DFT results

With WC, we obtain for trigonal I6InPbSc (space group No. 149) a volume of 40.6 Å³/atom.